GGA-PBEsol gives intermetallic Nb2SnPb3 [Fdd2, No. 43] a density of states within about 0.4 eV of the Fermi level of 0.559 states/eV per atom, a shear modulus (Hill average) of 46.69 GPa, a Young's modulus (Hill average) of 120.7 GPa, a highest zone-centre vibration of the computed cell of 215.6 cm⁻¹, an energy of mixing from NbSn2 and NbPb2 in the Fddd structure of 7.990 meV/atom and a Poisson's ratio (Hill average) of 0.293.
HSE predicts that the (110) surface of intermetallic Zr3Ni [Cmcm, No. 63] (12.3-Å-thick slab) has a calculated band gap of 0.0 eV.
AM05 predicts that the point defect Ag_Mo in intermetallic TiNbMo2 [P4/mmm, No. 123] (on 1 of 16 sublattice sites) has a density of states within about 0.4 eV of the Fermi level of 1.078 states/eV per atom.
HSE predicts that the point defect Se_Te (next to 4 Hg) in magnesium cadmium mercury telluride (MgCd2Hg2Te5) [F222, No. 22] (on 1 of 15 sublattice sites) has a calculated widest gap near the Fermi level of 0.992 eV and a calculated gap between filled and empty levels of 0.992 eV.